Calculations on [Ag(C<sub>2</sub>H<sub>4</sub>NO<sub>2</sub>)<sub>2</sub>]⁻(aq) (linear, singlet, ligand bound by 2 amine N; ligand, in any protonation state: glycinate) with B3LYP-D4/C-PCM with 12 explicit outer waters yield a mean bond length from Ag to the ligand's amine N of 2.156 Å, a number of hydrogen bonds donated to the outer waters of 2 and a number of hydrogen bonds accepted from the outer waters of 10.